Computed values

| formula | symmetry | system | method | remark | result | experiment |
|---|---|---|---|---|---|---|
| ScTe$_{2}$VZr$_{5}$ | Amm2, #38 | - | PET-MAD-S 1.6 (machine-learned potential) | - | bulk modulus K 98 GPa | - |
| IrO$_{4}$W | Cmmm, #65 | - | GGA-PBE | - | DOS within ~0.2 eV of E$_{F}$ 0.270 states/eV per atom | - |
| Ge$_{2}$Si | Imma, #74 | (100)-oriented surface, H-capped slab of thickness 4.0 Å | LDA | doubtful: it includes the strain energy of another functional's geometry | surface formation energy with respect to the bulk and H$_{2}$ molecules 0.090 J m-2 | - |
| cadmium dichloride | R$\bar{3}$m, #166 | two-dimensional crystal, thickness of 2 layers | r2SCAN+D3(BJ) | doubtful | direction-averaged hole mass m$_{h}$ (harmonic mean) 1.157 m0 | - |
| HfSi$_{8}$Ti$_{3}$ | C222, #21 | titanium-site magnesium (MgTi) (site 2 of 2), substitution level 1/6 | MACE-MPA-0 (machine-learned potential) | - | ΔE$_{sub}$ 2.50 eV | - |
| Sn2GeSi | R3m | - | LDA | - | heat of formation 0.17 eV atom⁻¹ | - |
| pyrite-type osmium(IV) sulfide | Pa$\bar{3}$, #205 | - | GGA-PBEsol | - | DOS within ~0.4 eV of E$_{F}$ 0.395 states/eV per atom | - |
| Hg$_{2}$MgS$_{2}$Se | P3m1, #156 | (11$\bar{2}$0)-oriented surface, 6.3 Å thick film | GGA-PBE | - | E$_{vac}$ − E$_{CBM}$ 4.19 eV | - |
| BiNaO$_{2}$ | P2$_{1}$/m, #11 | - | GGA-PBE | - | lattice constant a 6.872 Å; cell length b 3.453 Å; unit-cell parameter c 6.987 Å; calculated density 5.739 g/cm³; ⟨d$_{NN}$⟩ 2.205 Å; conventional unit cell angle β 112.9 degrees | - |
| NaCl-type hafnium(IV) carbide | - | - | CHGNet 0.3.0 (machine-learned potential) | - | longitudinal wave velocity of the polycrystalline aggregate 5.327 km/s; transverse sound velocity v$_{t}$ of the polycrystalline aggregate 2.667 km/s; Debye temperature Θ$_{D}$ from the average sound velocity 383.1 K | Debye temperature 461 K (NaCl type, 298 K, diffraction, X-ray Debye-Waller factors) |
| TiTaRu2 | P4/mmm | - | PET-OMat-S (machine-learned potential) | - | heat of formation -0.53 eV atom⁻¹ | - |
| K2RhF6 | P-3m1 | - | r²SCAN | - | maximum spin magnetic moment on a single atom 0.587 Bohr magnetons | - |
| orthorhombic tridymite (silicon(IV) oxide) | C222$_{1}$, #20 | (110)-oriented surface, 8.8 Å thick film | LDA | doubtful: it includes the strain energy of another functional's geometry | γ$_{surf}$ 1.62 J m-2 | SiO2 (amorphous): mean surface energy 0.26 J/m² (296 K, total surface energy (enthalpy), heat of solution) |
| cubic Laves phase Ir$_{2}$Sr | - | iridium-site ruthenium (RuIr), 6.25% Ru doping | GGA-PBE | doubtful: the average over energy may be far from the value at the Fermi level itself, and can even change the other way | DOS within ~0.4 eV of E$_{F}$ 0.971 states/eV per atom | - |
| rock-salt muriate of potash | - | (110)-oriented surface, 6.8 Å thick film | GGA-PBE | doubtful | ⟨d$_{NN}$⟩ 3.126 Å | - |
| Ca$_{2}$GaSn | Amm2, #38 | neutral gallium antisite on the tin site (GaSn), 28-atom simulation cell, with respect to the elemental phases | GGA-PBE | doubtful: it includes the strain energy of another functional's geometry | formation energy E$_{f}$ 0.47 eV | - |
| SC16 gallium monoarsenide | - | neutral gallium antisite on the arsenic site (GaAs), 32-atom simulation cell | GGA-PBE | - | average outward displacement of the defect's nearest neighbors -0.017 Å; maximum host-atom displacement 0.268 Å | - |
| WMoSi4 | Cmmm | (010) surface, 7.8 Å film | GGA-PBEsol | - | ⟨d$_{NN}$⟩ 2.533 Å; slab thickness between the outermost nuclei 6.319 Å; minimum atomic pair distance r$_{min}$ 2.521 Å | - |
| CdTe$_{3}$Zn$_{2}$ | P6$_{3}$mc, #186 | zinc-site aluminum (AlZn) (site 1 of 2), substitution level 1/12 | SevenNet-l3i5 (machine-learned potential) | - | ΔE$_{sub}$ 0.06 eV | - |
| Cl$_{8}$HfZr | P2, #3 | - | LDA | - | average electron effective mass 2.57 m0 | - |
| caesium tetrachloropalladate(II) | P4/mmm, #123 | neutral palladium vacancy (VPd), 28-atom simulation cell, with respect to the elemental phases | GGA-PBEsol | - | formation energy E$_{f}$ 3.70 eV | - |
| CuAlTe2 | I-42d | (110) surface, 8.5 Å film | GGA-PBEsol | - | E$_{vac}$ − E$_{VBM}$ 5.05 eV | - |
| W2Ag | P-3m1 | (11-20) surface, 9.3 Å film | EAM (force field) | - | γ$_{surf}$ 1.71 J m-2 | - |
| VSiC2 | P3m1 | (11-20) surface, 7.8 Å film | GGA-PBEsol | - | γ$_{surf}$ 2.40 J m-2 | - |